| crystal | symmetry | theory | result |
|---|---|---|---|
| NaNpGeO₅ | C2/c | r2SCAN+U | Ge 4p electron count per atom (filled states) 0.9; occupied Ge 4p band center relative to the valence band maximum -4.43 eV; O 2p electron count per atom (filled states) 4.8; occupied O 2p band center relative to the valence band maximum -2.79 eV |
| Y₃GeO₂ | Immm | DFT-r2SCAN | computed bandgap 0.00 eV |
| Na₂V(SO₄)F₃ | P1̄ | r2SCAN+U shifted to the HSE06 gap | direct absorption onset at α = 1 μm⁻¹ 4.72 eV; computed absorption onset relative to the band gap 1.23 eV; direct absorption onset at α = 10 μm⁻¹ 5.67 eV; α at 589 nm (direct transitions only) 0.00 per μm; ideal PCE at 0.5 μm absorber thickness (direct transitions only) 0.1 % |
| La₃ScSb₄ | P2/c | r2SCAN+rVV10 | main component Vzz of the EFG tensor at Sc 0.03 ×10²¹ V/m² |
| C3H13Cl2N3OPt | P-1 | r2SCAN+rVV10 | energy above the convex hull 129 meV atom⁻¹; cohesive energy (E_coh) 3.90 eV per atom; density 2.79 g/cm^3; formation energy per atom including spin-orbit coupling -0.443 eV per atom |
| Cs₂CeGe₃O₉ | P6₃/m | r2SCAN shifted to the HSE06 gap | direct absorption onset at α = 1 μm⁻¹ 4.50 eV; computed absorption onset relative to the band gap 0.19 eV; direct absorption onset at α = 10 μm⁻¹ 4.59 eV; α at 589 nm (direct transitions only) 0.00 per μm; ideal PCE at 0.5 μm absorber thickness (direct transitions only) 0.0 % |
| BiRhS | P2₁3 | DFT-r2SCAN | B/G ratio 1.77; longitudinal speed of sound 4.65 km s⁻¹; shear sound velocity 2.64 km s⁻¹; average sound velocity 2.94 km s⁻¹; ΘD 324 K; lower limit of lattice thermal conductivity 0.76 W/(m K) |
| NaYP₂S₆ | P1̄ | DFT-r2SCAN | electron effective mass m* 1.20 m₀ |
| ZnSbF₅ | C2/c | DFT-r2SCAN | size of the Sb NMR quadrupolar coupling CQ 330 MHz; highest ν_NQR(Sb) 94.1 MHz |
| TaRu₅ | Cmmm | DFT-r2SCAN | main component Vzz of the EFG tensor at Ta -5.06 ×10²¹ V/m²; ηQ(Ta) 0.18; size of the Ta NMR quadrupolar coupling CQ 388 MHz; highest ν_NQR(Ta) 82.8 MHz |
| C9H4CoN2O4 | P21/c | r2SCAN+rVV10 | average volume of cobalt atoms by Bader partitioning 10.9 Å3; average volume of carbon atoms by Bader partitioning 8.5 Å3; average volume of oxygen atoms by Bader partitioning 14.9 Å3; average volume of nitrogen atoms by Bader partitioning 14.3 Å3; average volume of hydrogen atoms by Bader partitioning 4.3 Å3 |
| InGa₉Sn₂ | P4/mmm | DFT-r2SCAN | N(EF) with SOC 0.36 per eV per atom |
| Li2MnHfS4 | P2/m | DFT-r2SCAN | electron effective mass m* 0.54 m₀ |
| Ca₂TiNi₃As₄ | P4̄m2 | DFT-r2SCAN | net magnetization 0.03 μB per atom |
| Ni2AuIn | P4/mmm | DFT-r2SCAN | unscreened free-carrier plasma energy ħω_p 3.61 eV; minimum principal-axis bare plasma energy ħω_p,min 3.24 eV; negative of the ratio of the real to the imaginary part of the permittivity at 633 nm 0.25; opaque-surface solar absorptance α_sol 38 %; daylight transmittance of a 10 nm film 28 %; width of the hyperbolic frequency range 0.00 eV |
| Ca3NiGa2 | Pnma | DFT-r2SCAN | main component Vzz of the EFG tensor at Ni 2.01 ×10²¹ V/m²; ηQ(Ni) 0.02; size of the Ni NMR quadrupolar coupling CQ 7.86 MHz; highest ν_NQR(Ni) 3.93 MHz |